First-principles data

We ran DFT-PBEsol on Cd substituting for Bi in Zr2BiAs (P63/mmc) (1 in 8) and found that its substitution energy is 1.70 eV.

We ran GAM on C incorporated on the N sublattice (C_{N}) (site 1 of 3) in HfTi₅N₅ (P1̄) (1 in every 15 substituted) and found that its substitution energy is 1.48 eV.

When As substituting for Ge (next to 2 Ge and 2 Si) in Sn3Ge4Si5 (Pm) (1 in 8) is calculated with DFT (LDA) (remark: doubtful: it includes the strain energy of another functional's geometry), the substitution energy is 0.39 eV.

We ran DFT-PBEsol on Si substituting for Ge in CoNi5Ge2 (Pbam) (1 in 8) and found that its substitution energy is -0.75 eV.

We ran AM05 on S incorporated on the P sublattice (S_{P}) (site 3 of 3) in Ga₇AlP₃As₅ (Cm) (1 in every 6 substituted) (remark: doubtful: it includes the strain energy of another functional's geometry) and found that its substitution energy is 0.39 eV.

When Li incorporated on the Mg sublattice (Li_{Mg}) in MgAuAg₃ (C2/c) (1 in every 6 substituted) is calculated with DFT-PBEsol, the substitution energy is 0.22 eV.

We ran PET-OMat-S (machine-learned potential) on Mg substituting for Ti (next to 4 Al and 8 Co) in Ti2NbCo6Al3 (Pmm2) (1 in 8) and found that its substitution energy is 0.83 eV.

When Se incorporated on the Br sublattice (Se_{Br}) in ThBrCl (P2₁/m) (1 in every 8 substituted) is calculated with MACE-MPA-0 (machine-learned potential) (remark: doubtful: it includes the strain energy of another functional's geometry), the substitution energy is 0.53 eV.

We ran r2SCAN+rVV10 on Sb incorporated on the Bi sublattice (Sb_{Bi}) in MoBiF₆ (R3̄) (1 in every 4 substituted) and found that its substitution energy is 0.88 eV.

When Cd incorporated on the Au sublattice (Cd_{Au}) in Pd₂Au (I4/mmm) (1 in every 9 substituted) is calculated with DFT (LDA) (remark: doubtful: it includes the strain energy of another functional's geometry), the substitution energy is -1.12 eV.

When Ga incorporated on the Ti sublattice (Ga_{Ti}) in C15 TiCr₂ (1 in every 8 substituted) is calculated with DFT-PBEsol, the substitution energy is 0.60 eV.

When Zr incorporated on the Y sublattice (Zr_{Y}) (14-fold site) in Y₆RuIn₂ (P31m) (1 in every 18 substituted) is calculated with DFT-r2SCAN (remark: doubtful: it includes the strain energy of another functional's geometry), the substitution energy is 0.02 eV.

We ran DFT (LDA) on Pd incorporated on the Ni sublattice (Pd_{Ni}) (11-fold site) in Ni₂Ge (P6₃/mmc) (1 in every 24 substituted) and found that its substitution energy is 0.37 eV.

When Pt substituting for Nb (site 1 of 2) in BiNbO4 (P-1) (1 in 4) is calculated with optB88-vdW (remark: doubtful: it includes the strain energy of another functional's geometry), the substitution energy is 8.31 eV.

When Ir incorporated on the Ti sublattice (Ir_{Ti}) in Ti₃Pt (Pm3̄n) (1 in every 24 substituted) is calculated with DFT-r2SCAN, the substitution energy is -1.44 eV.

When Fe substituting for Al (11-fold site) in δ-Pd2Al3 (P-3m1) (1 in 18) is calculated with DFT-r2SCAN, the substitution energy is 1.96 eV.

We ran DFT-HSE06 on Cl substituting for F (site 3 of 3) in Cs3CuF6 (P-1) (1 in 18) (remark: doubtful: it includes the strain energy of another functional's geometry) and found that its substitution energy is 1.80 eV.

We ran r2SCAN+D3(BJ) on Si incorporated on the Ge sublattice (Si_{Ge}) in MgAg₂GeS₄ (Pmn2₁) (1 in every 4 substituted) and found that its substitution energy is -1.07 eV.

We ran rMS-RPBEl on Pb incorporated on the Sb sublattice (Pb_{Sb}) (site 1 of 2) in SnSb₄Te₇ (P3̄m1) (1 in every 12 substituted) (remark: doubtful: it includes the strain energy of another functional's geometry) and found that its substitution energy is -0.32 eV.

We ran DFT-r2SCAN on Ga substituting for Cd (site 2 of 2) in MgCd2Zn3Se6 (Cm) (1 in 6) (remark: doubtful) and found that its substitution energy is 1.19 eV.

We ran DFT-PBEsol on Ir incorporated on the Co sublattice (Ir_{Co}) in WCo (P6₃/mmc) (1 in every 18 substituted) and found that its substitution energy is 0.04 eV.

When Fe incorporated on the Ru sublattice (Fe_{Ru}) in Mo₂RuAl₅ (P4/mmm) (1 in every 4 substituted) is calculated with PET-OMat-S (machine-learned potential), the substitution energy is -0.19 eV.

When Ga incorporated on the B sublattice (Ga_{B}) in Y₂Ru₂BSi₂ (C2/m) (1 in every 4 substituted) is calculated with r2SCAN+D3(BJ)-ATM, the substitution energy is 1.73 eV.

We ran DFT-HSE06 on Be incorporated on the Mg sublattice (Be_{Mg}) in Mg₂CdS₂Se (Cmc2₁) (1 in every 12 substituted) and found that its substitution energy is 1.27 eV.

We ran rMS-RPBEl on Ge incorporated on the C sublattice (Ge_{C}) (next to 6 Zr) in Hf₃Zr₃C₂N₄ (P3m1) (1 in every 6 substituted) (remark: doubtful: it includes the strain energy of another functional's geometry) and found that its substitution energy is 3.58 eV.

When Ge incorporated on the Zn sublattice (Ge_{Zn}) in stannite Cu₂ZnSiTe₄ (1 in every 4 substituted) is calculated with DFT-HSE06 (remark: doubtful: it includes the strain energy of another functional's geometry), the substitution energy is 2.01 eV.

We ran AM05 on Au incorporated on the Ni sublattice (Au_{Ni}) (11-fold site) in VNi (Pnma) (1 in every 16 substituted) (remark: doubtful: it includes the strain energy of another functional's geometry) and found that its substitution energy is 0.85 eV.

We ran DFT-HSE06 on Al incorporated on the Si sublattice (Al_{Si}) (site 1 of 6) in PdNi₂Si₃ (P4mm) (1 in every 24 substituted) (remark: doubtful: it includes the strain energy of another functional's geometry) and found that its substitution energy is -0.91 eV.

When Ca incorporated on the Mg sublattice (Ca_{Mg}) (site 2 of 2) in Mg₂SnSiAs₄ (I4̄) (1 in every 10 substituted) is calculated with DFT (LDA) (remark: doubtful: it includes the strain energy of another functional's geometry), the substitution energy is -0.51 eV.

When Sb incorporated on the Ni sublattice (Sb_{Ni}) in NiCo₂S₄ (I4₁/amd) (1 in every 4 substituted) is calculated with DFT (LDA) (remark: doubtful: it includes the strain energy of another functional's geometry), the substitution energy is 2.60 eV.

When O incorporated on the Cl sublattice (O_{Cl}) in cubic perovskite TlMnCl₃ (1 in every 18 substituted) is calculated with r2SCAN+rVV10 (remark: doubtful: it includes the strain energy of another functional's geometry), the substitution energy is 0.83 eV.

When Pt incorporated on the Cu sublattice (Pt_{Cu}) in stannite-type Cu₂HgSnSe₄ (1 in every 8 substituted) is calculated with PET-OMat-S (machine-learned potential), the substitution energy is 1.01 eV.